First-principles data

According to HSE06 ΔSCF on r2SCAN+rVV10 geometries, a C atom (in C2H8NOSi; bonded to 3 H and N; one of 2 alike) of the adsorbed product of the step O-SiH(NMe2)2* + H2O → O-SiH(NMe2)(OH)* + HNMe2 (earlier: SiH(NMe2)3 binds at O-H and loses NMe2 as HNMe2) on amorphous SiO2 bearing 4.1 OH groups per square nanometer (0.69 nm⁻² coverage) (remark: its lab check passed, but had no case like this; one small patch, and a learned potential made the glass; the surface is metastable, as it has a lower form; the product may have lower forms) has a BE(C 1s) relative to E_vac of the surface prior to adsorption (single-line experimental calibration) of 291.35 eV. According to DFT-HSE06, Gd incorporated on the Ga sublattice in rhombohedral ZnInGaO4 (IGZO) (space group R3m) has a nearest-neighbour Gd–O distance, charge state 0 of 2.14 Å and a displacement of Gd from the lattice site in charge state 0 of 0.06 Å.